Calculated properties

According to r2SCAN+rVV10, a single Co adatom on the Al(111) surface whose outermost layer is one-quarter Pd (remark: functionals disagree on its spin; the added element's arrangement is assumed) has a nearest-neighbor Al distance at the saddle point of the minimum-barrier hop of 2.34 Å, a perpendicular height at the transition state for the most favourable hop, referenced to the clean surface's highest atom of 1.69 Å and an adatom local spin magnetic moment, magnitude, by Hirshfeld analysis at the saddle of the minimum-barrier hop of 2.03 Bohr magnetons.